Calculated properties

PbMn2SnO8 (No. 65), at 600 K by r2SCAN+U => lattice thermal conductivity (a) 8.2 W/(m K), lattice thermal conductivity (b) 5.8 W/(m K), lattice thermal conductivity (c) 12 W/(m K)
rock-salt calcium monoselenide, at 300 K by r2SCAN+rVV10 => lattice thermal conductivity 18 W/(m K), isotopically pure lattice thermal conductivity 20 W/(m K), lattice thermal conductivity in 100 nm grains 11 W/(m K), lattice thermal diffusivity 12 mm²/s, isochoric heat capacity 1.53 MJ/(m³ K), heat capacity weighted anharmonic linewidth percent of frequency 0.77
Ca5Se4S (No. 71), at 300 K by r2SCAN+rVV10 => lattice thermal conductivity (a) 12 W/(m K), lattice thermal conductivity (b) 13 W/(m K), lattice thermal conductivity (c) 8.9 W/(m K)
CuMnVS4 (No. 74), at 300 K by r²SCAN (remark: metallic, and in good metals electrons carry most of the heat; the lattice part leaves out scattering by electrons, so may be too high) => lattice thermal conductivity 6.8 W/(m K), isotopically pure lattice thermal conductivity 6.8 W/(m K), lattice thermal conductivity in 100 nm grains 3.3 W/(m K), lattice thermal diffusivity 3.1 mm²/s, isochoric heat capacity 2.17 MJ/(m³ K), heat capacity weighted anharmonic linewidth percent of frequency 2.2
RbLaSe4 (No. 125), at 300 K by r2SCAN+rVV10 => lattice thermal conductivity 1.4 W/(m K), isotopically pure lattice thermal conductivity 1.4 W/(m K), lattice thermal conductivity in 100 nm grains 1.1 W/(m K), lattice thermal diffusivity 1.0 mm²/s, isochoric heat capacity 1.34 MJ/(m³ K), heat capacity weighted anharmonic linewidth percent of frequency 2.6
Cu3In3O8 (No. 14), at 300 K by r²SCAN => lattice thermal conductivity 8.0 W/(m K), isotopically pure lattice thermal conductivity 8.0 W/(m K), lattice thermal conductivity in 100 nm grains 4.6 W/(m K), lattice thermal diffusivity 3.0 mm²/s, isochoric heat capacity 2.69 MJ/(m³ K), heat capacity weighted anharmonic linewidth percent of frequency 2.0
ZnNiSnO4 (No. 74), at 300 K by r2SCAN+U => lattice thermal conductivity (a) 22 W/(m K), lattice thermal conductivity (b) 28 W/(m K), lattice thermal conductivity (c) 23 W/(m K)
strontium metaantimonate (No. 193), at 600 K by r²SCAN => lattice thermal conductivity 5.4 W/(m K), isotopically pure lattice thermal conductivity 5.4 W/(m K), lattice thermal conductivity in 100 nm grains 4.0 W/(m K), lattice thermal diffusivity 2.1 mm²/s, isochoric heat capacity 2.60 MJ/(m³ K), heat capacity weighted anharmonic linewidth percent of frequency 2.1